Calculated properties

Within ωB97M-V/C-PCM//B3LYP-D4, the aqueous cleavage of the Si-O bond of Si(OH)-O at a corner of the cube Si8O12, whose other corners bear H (a cluster model of SiO2) by HF2⁻ (extra explicit waters: 3, etchant: 1 M, mechanism: associative) (remark: this method missed its lab check) is found to have a maximum Gibbs energy rise from the reactants or any minimum to a later transition state at 25 °C of 54.7 kJ/mol and a log₁₀(k_TST/s⁻¹) per bond (25 °C, [etchant] = 1 M) of 3.2.